First-principles data

SCAN+rVV10 predicts that neutral In on the Ga site in orthorhombic InGaAl2N4 (Amm2) (32-atom cell, from the pure elements) (remark: doubtful: it includes the strain energy of another functional's geometry) has an E_f of 1.03 eV.

r2SCAN+SOC gives a neutral Pd-site vacancy in tetragonal Sr2PdAg3Sb4 (P-4m2) (40-atom cell, from the pure elements) (remark: doubtful: it includes the strain energy of another functional's geometry) an E_f of 0.96 eV.

SevenNet-l3i5 (machine-learned potential) predicts that a neutral Ta-site vacancy (site 1 of 2) in orthorhombic TaWMoP3 (Pmm2) (48-atom cell, from the pure elements) has an E_f of 2.54 eV.

SCAN+rVV10 gives a neutral Al-site vacancy (site 1 of 3) in triclinic Ga3Al3PAs5 (P1) (24-atom cell, from the pure elements) (remark: doubtful: it includes the strain energy of another functional's geometry) an E_f of 4.53 eV.

HSE06 predicts that a neutral Ta-on-In antisite in Ta2NbIn2S6 (C2) (33-atom cell, from the pure elements) (remark: doubtful: it includes the strain energy of another functional's geometry) has an E_f of 3.11 eV.

r2SCAN+SOC gives neutral Mg on the Pd site in cubic MgZrPdCu (F-43m) (32-atom cell, from the pure elements) (remark: doubtful: it includes the strain energy of another functional's geometry) an E_f of 1.81 eV.

r2SCAN gives a neutral Sn-site vacancy (site 2 of 4) in trigonal AuCu7Sn8 (P-3m1) (48-atom cell, from the pure elements) an E_f of 1.49 eV.

r2SCAN predicts that a neutral O-site vacancy (site 4 of 4) in monoclinic TiGe3O8 (P2/m) (48-atom cell, from the pure elements) has an E_f of 5.35 eV.

HSE06 predicts that a neutral native O interstitial in monoclinic MgAgSe2O6 (C2/m) (30-atom cell, from the pure elements) (remark: doubtful: it includes the strain energy of another functional's geometry) has an E_f of -0.45 eV.

r2SCAN predicts that a neutral P-on-As antisite in InB3P2As2 (Amm2) (72-atom cell, from the pure elements) has an E_f of -0.48 eV.

PBEsol gives a neutral native Rb interstitial in tetragonal Rb2CaCl2I2 (I4/mmm) (35-atom cell, from the pure elements) an E_f of 1.41 eV.

PBEsol predicts that a neutral Ne interstitial in Y8SiAs4S3 (R-3m) (32-atom cell, from the pure elements) has an E_f of 2.92 eV.

r2SCAN+D4 predicts that neutral La on the Li site (site 2 of 3) in monoclinic Li3LaAt6 (C2) (30-atom cell, from the pure elements) (remark: doubtful: it includes the strain energy of another functional's geometry) has an E_f of 0.56 eV.

MACE-MPA-0 (machine-learned potential) gives a neutral N vacancy in Ti4ZnN2 (Cmcm) (42-atom cell, from the pure elements) an E_f of 4.18 eV.

r2SCAN+SOC predicts that a neutral Zr-site vacancy (13-fold site) in trigonal Zr6RhSb2 (P31m) (27-atom cell, from the pure elements) (remark: doubtful: it includes the strain energy of another functional's geometry) has an E_f of 2.89 eV.

MS0 gives a neutral Sr-site vacancy in orthorhombic SrCuInS3 (Cmcm) (36-atom cell, from the pure elements) (remark: doubtful: it includes the strain energy of another functional's geometry) an E_f of 5.25 eV.

PET-OMat-S (machine-learned potential) predicts that a neutral Ge-site vacancy in orthorhombic Hf3Co4Ge2Si2 (Immm) (33-atom cell, from the pure elements) has an E_f of 2.75 eV.

PBEsol gives a neutral Cl-site vacancy (site 2 of 3) in monoclinic RbCuCl3 (C2/c) (40-atom cell, from the pure elements) (remark: doubtful) an E_f of 0.83 eV.

r2SCAN gives a neutral Mg-site vacancy in rhombohedral MgLaAu4Zn2 (R-3m) (32-atom cell, from the pure elements) (remark: doubtful) an E_f of 1.31 eV.

r2SCAN gives neutral In on the Ta site in cubic TaFe4In (F-43m) (24-atom cell, from the pure elements) an E_f of 0.78 eV.

r2SCAN+SOC gives a neutral Pt-site vacancy (site 1 of 3) in tetragonal Ba2Pt4Ga3Sn (P-4m2) (30-atom cell, from the pure elements) (remark: doubtful: it includes the strain energy of another functional's geometry) an E_f of 1.14 eV.

LDA predicts that a neutral In-site vacancy (site 2 of 5) in triclinic In5Ga2Te5Se2 (P1) (42-atom cell, from the pure elements) (remark: doubtful: it includes the strain energy of another functional's geometry) has an E_f of 0.36 eV.

r2SCAN gives a neutral Ag-site vacancy (next to 5 Ag and 7 Cu) in triclinic Ag3Cu4 (P1) (35-atom cell, Cu-rich) an E_f of 1.20 eV.

MACE-MPA-0 (machine-learned potential) gives a neutral Hg-site vacancy in a sheet of HgI2 (24-atom cell, Hg-rich) an E_f of 1.60 eV.